## cubic aluminum (Al) [Fm-3m, cubic], tungsten atoms randomly occupying aluminum lattice sites, 2.9 per 100 lattice sites
DFT (PBEsol) results
shortest W–W distance: 2.72 Å
shortest W–Al distance: 2.68 Å
shortest Al–Al distance: 2.67 Å